Heusler ScCu2Al by r2SCAN → B_0 119 GPa
O8 Sn3 Zr1 (Pmmm, #47) by DD-r²SCANH with spin-orbit coupling → difference between the lowest direct and fundamental band gaps (E_dir − E_g) in DD-r2SCANH 0.00 eV
Zr4Si7 (P-4m2) by r2SCAN → r2SCAN resistivity of a square wire of width 8 nm at 300 K 45.9 μΩ-cm
Ag1 Cs1 In2 Te4 (P3121, #152) by r²SCAN+rVV10 → theoretical density 5.60 g/cm³, energy above the lowest-energy combination of other phases 75 meV atom⁻¹, cohesive energy of the solid 2.96 eV/atom
Pb2 Sb2 Sn2 Te1 (R-3m, #166) by r2SCAN → formation energy per atom -0.14 eV/atom
Cr1 Fe1 O8 Rb4 (Pmn21, #31) by r2SCAN → ⁵⁷Fe quadrupole splitting 0.05 mm/s
I1 Pd6 Rb7 Se12 (R3m, #160) by HSE06 → theoretical band gap 1.33 eV
ScZrN2 (P4/mmm) by PBEsol → formation energy per atom -2.03 eV/atom
As8 Ga6 Si1 Zn1 (F-43m, #216) by r2SCAN → formation energy per atom -0.38 eV/atom
Ba1 Ga1 Nb1 O6 Sr1 (F-43m, #216) by DD-RSH-CAM with spin-orbit coupling → theoretical band gap 6.00 eV
(032)-oriented Cd5 Li6 Sb4 Sn1 surface (P1, #1) by r²SCAN+rVV10 → surface formation energy 0.58 J m⁻²
As1 Si1 Ti1 (P4/nmm, #129) by PBEsol → B_0 139 GPa
Nb1 Ru1 Tc1 V1 (F-43m, #216) by PBEsol → B_0 265 GPa
SiS2 (I-42d) by HSE06 → formation energy per atom -0.74 eV/atom; vs lab value: SiS2 (Ibam): formation enthalpy = -250.6 kJ/mol (298 K)
Lu3Ga2Al3O12 garnet by HSE06 → theoretical E_g^dir 6.25 eV
NaCa2Ni2V2O8(AsO4) (P21/c) by r²SCAN+U (remark: the magnetic order is undecided) → net magnetic moment μ 0.00 Bohr magnetons per atom
As1 Pd5 Tl1 (P4/mmm, #123) by r2SCAN → r2SCAN resistivity of a square wire of width 8 nm at 300 K 42.5 μΩ-cm
Ga1 In5 Mg1 (Pbcm, #57) by r2SCAN → imaginary part of the interband dielectric function averaged over 800–2500 nm 106.0, spectrally averaged (700–1350 nm) volume-normalised absorption of a small nanosphere in water 1.0 μm² per μm³, spectrally averaged (400–700 nm) volume-normalised absorption of a small nanosphere in water 3.9 μm² per μm³
ZnF2 (Pbcn) by HSE06 → net magnetic moment μ 0.00 Bohr magnetons per atom
Be1 Nd2 O4 (P21/c, #14), temperature: 300 by r2SCAN → r2SCAN BTE lattice thermal conductivity along c at 300 K 3.32 W/mK
Ca3 O6 W1 (Pc, #7), temperature: 300 by HSE06 → HSE06 BTE lattice thermal conductivity κ_L in the best-conducting direction at 300 K 2.56 W/mK, Tr(κ_L)/3 of the isotope-pure crystal at 300 K from the phonon Boltzmann equation with HSE06 2.28 W/mK, HSE06-BTE ratio of four-phonon to total scattering for heat-conducting modes at T = 300 K 7.3 %, κ-weighted median phonon MFP (HSE06, BTE, 300 K) 21.3 nm, lattice thermal conductivity κ_a at 300 K (Boltzmann transport, HSE06 hybrid functional) 2.56 W/mK, lattice thermal conductivity κ_b at 300 K from HSE06 BTE calculations 2.08 W/mK
zinc-blende BeS, temperature: 300 by Boltzmann equation in r²SCAN → r2SCAN direction-averaged lattice thermal conductivity κ_L at 300 K 150.1 W/mK, smallest eigenvalue of the κ_L tensor at 300 K (r2SCAN-BTE) 150.06 W/mK, ratio of largest to smallest principal lattice thermal conductivity at 300 K from the phonon Boltzmann equation at the r²SCAN level 1.00, mean relative phonon linewidth at 300 K (BTE, r2SCAN) 0.31 %, fractional contribution of intermode tunnelling to κ_ph at T = 300 K from the phonon Boltzmann equation in r2SCAN 0.50 %
MnPdO4 (P21/c) by r²SCAN+U → G-modulus 76 GPa, Young's modulus of elasticity 192 GPa
Ge1 Si5 (Pmma, #51) by DD-RSH-CAM with spin-orbit coupling → theoretical band gap 0.93 eV
Ca2 O4 Sn1 (Pmc21, #26) by HSE06 → lattice thermal conductivity κ_a at 300 K (Boltzmann transport, HSE06 hybrid functional) 7.24 W/mK, lattice thermal conductivity κ_b at 300 K from HSE06 BTE calculations 2.36 W/mK, lattice thermal cond. κ_latt ∥ c (T = 300 K, HSE06, Boltzmann eq.) 3.16 W/mK, κ-weighted median phonon MFP (HSE06, BTE, 300 K) 16.7 nm, Tr(κ_L)/3 of the isotope-pure crystal at 300 K from the phonon Boltzmann equation with HSE06 4.29 W/mK, HSE06-BTE ratio of four-phonon to total scattering for heat-conducting modes at T = 300 K 8.0 %
Ag1 Cd1 In1 S3 (Cm, #8) by AMSET without the carriers' screening of phonons (r²SCAN's bands fitted to HSE06's, with spin-orbit coupling) → μ_e (AMSET, 600 K) 101 cm2/V·s, AMSET-calculated power factor (PF) at 600 K, maximised over electron concentration 4.1 μW/(cm K²), n-type Seebeck coefficient S (10¹⁹ cm⁻³, 600 K, AMSET) -177 uV/K, maximum n-type thermoelectric figure of merit at 600 K for an assumed κ_L 0.20, electron mobility μ_e at 600 K along the second-highest-mobility axis (AMSET) 100 cm2/V·s, 1/τ_POP (electrons, pure crystal, 600 K) 85.9 per ps
(114)-oriented Au6 Cd1 Y2 surface (I4/mmm, #139) by r2SCAN → work function φ 3.98 eV
Li2 O6 Ti3 (I41/amd, #141) by r2SCAN → B_0 177 GPa
Al1 C1 N1 Si1 (Pmn21, #31) by HSE06 → formation energy per atom -0.84 eV/atom
Ba1 Cu2 O4 (I41/a, #88) by HSE06+D3 → theoretical E_g^dir 2.33 eV, theoretical E_gap with SO coupling 2.31 eV, theoretical density 6.09 g/cm³, energy above the lowest-energy combination of other phases 71 meV atom⁻¹
Br6 Cl2 K6 Mg1 (Fm-3m, #225) by r2SCAN → formation energy per atom -1.99 eV/atom
Pt1 S1 Se1 (F-43m, #216), start: r²SCAN, carriers: electrons by G0W0@r²SCAN, with spin-orbit coupling where it matters, at 300 K → m*_DOS (electrons, G0W0) 0.77 m_e